First-principles data

With GGA-PBEsol, we obtain for rock-salt MgO with 2 Be for Mg in 16 formula units (one quasi-random cell, (111) film at 0% biaxial strain, space group Cm, pseudocubic axes a ≤ b ≤ c) (remark: not checked against measurements; includes local shifts around the defects) a mean polar displacement of Mg along a of 0.027 Å, a mean polar displacement of Mg along b of 0.027 Å, a mean polar displacement of Mg along c of 0.012 Å and an ionic polarization from formal charges of 19.2 μC/cm².